Computed values

PBEsol ΔSCF on r²SCAN+rVV10 geometries gives a C atom (in C4H9S; bonded to 2 H and 2 C; one of 2 alike) of reacted BuSH (split into C4H9S (on Mo) and H (on Mo)) on Mo(110), with half a layer of O in threefold hollows (2×1) (coverage 0.89 per nm²) (remark: not checked against measurements; other products may be lower; the hole is probably overscreened in this small cell) a core-level C 1s binding-energy shift (relative to C bonded to 2 H and 2 C in gaseous BuSH, the lower in binding energy of 2 such, after adding the adsorbate-free surface's work function) of -0.86 eV.

r²SCAN ΔSCF on r²SCAN+rVV10 geometries predicts that a C atom (bonded to 2 H, N and C, and to Zr of the surface) of intact adsorbed Zr(NEtMe)4 on bare m-ZrO2(-111) surface (adsorbed at a surface density of 0.75 × 10¹⁴ per cm²) (remark: not checked against measurements) has a C 1s core-level shift (CLS) vs. gas-phase TEMAZ C bonded to 2 H, N and C of -0.06 eV, an initial-state part of the C 1s shift (relative to C bonded to 2 H, N and C in gaseous Zr(NEtMe)4) of 1.35 eV and a final-state (screening) part of the C 1s shift (relative to C bonded to 2 H, N and C in gaseous Zr(NEtMe)4) of -1.41 eV.

HSE06 ΔSCF on r²SCAN+rVV10 geometries gives a C atom (in C3H8N; bonded to 3 H and N) of the adsorbed product of the step Hf(NEtMe)4 → Hf(NEtMe)3* + NEtMe* on clean β-Si3N4(0001) slab (adsorbed at a surface density of 0.67 × 10¹⁴ per cm²) (remark: not checked against measurements; the surface is metastable, as it has a lower form; the product may have lower forms) a C 1s CLS referenced to C bonded to 3 H and N in free Hf(NMeEt)4, average of 4 like atoms of -0.40 eV.

PBEsol ΔSCF on r²SCAN+rVV10 geometries predicts that a C atom (in C8H20HfN2; bonded to 3 H and C; one of 4 alike) of the adsorbed product of the step O-H* + O-Hf(NEt2)3* → (O)2Hf(NEt2)2* + HNEt2 (earlier: Hf(NEt2)4 binds at O-H and loses NEt2 as HNEt2) on hydroxylated monoclinic HfO2(-111), with 2.3 terminal OH and 2.3 bridging OH per nm² (coverage 0.76 per nm²) (remark: not checked against measurements; the product may have lower forms) has a core-level C 1s binding-energy shift (relative to C bonded to 3 H and C in gaseous Hf(NEt2)4) of -0.18 eV.

PBEsol ΔSCF on r²SCAN+rVV10 geometries gives a C atom (in a molecule with no bond to the surface; bonded to 3 H and C; one of 3 alike) of intact adsorbed tBuCOOH on a-SiO2 functionalized with OH at 4.1 groups/nm² (adsorbed at a surface density of 0.69 × 10¹⁴ per cm²) (remark: not checked against measurements; one small patch, and a learned potential made the glass; the surface is metastable, as it has a lower form) a core-level C 1s binding-energy shift (relative to C bonded to 3 H and C in gaseous tBuCOOH, a mean over 3 such atoms) of -0.54 eV.

r²SCAN ΔSCF on r²SCAN+rVV10 geometries predicts that a C atom (in CHF2; bonded to H and 2 F, and to N of the surface) of reacted CF2 (turned into CHF2 (with H from the slab, on N)) on Si(100)-(2×1), with one NH2 and one H on each dimer, and every NH2 on the same side of the row (coverage 0.85 per nm²) (remark: not checked against measurements; other products may be lower; less sure, as electrons probably drifted into a level that the hole pulls down) has a C 1s BE shift from C with 2 bonded F neighbors in CF2 vapor of -3.68 eV and a core-hole screening part of the C 1s CLS relative to C coordinated to 2 F in an isolated CF2 molecule of -3.01 eV.

RPBE ΔSCF on r²SCAN+rVV10 geometries predicts that a C atom (bonded to H, 2 C and Pt, and to Co of the surface; one of 2 alike) of intact adsorbed Pt(MeCp)Me3 on bare Co(0001) (coverage 1.19 per nm²) (remark: not checked against measurements; at best metastable, as a reacted form is lower) has a core-level C 1s binding-energy shift (relative to C bonded to H, 2 C and Pt in gaseous Pt(MeCp)Me3, a mean over 2 such atoms, after adding the adsorbate-free surface's work function) of -0.75 eV.

PBEsol ΔSCF on r²SCAN+rVV10 geometries gives a C atom (in C8H20N2OTa; bonded to 3 H and C; one of 5 alike) of the adsorbed product of the step O-Ta(NtBu)(NEt2)2* + H2O → O-Ta(NtBu)(NEt2)(OH)* + HNEt2 (earlier: Ta(NtBu)(NEt2)3 binds at O-H and loses NEt2 as HNEt2) on a-InGaZnO4 functionalized with OH at 6.9 groups/nm² (adsorbed at a surface density of 0.86 × 10¹⁴ per cm²) (remark: not checked against measurements; one small patch, and a learned potential made the glass; the surface is metastable, as it has a lower form; the product may have lower forms) a core-level C 1s binding-energy shift (relative to C bonded to 3 H and C in gaseous Ta(NtBu)(NEt2)3, C-C 1.53 Å) of -0.68 eV.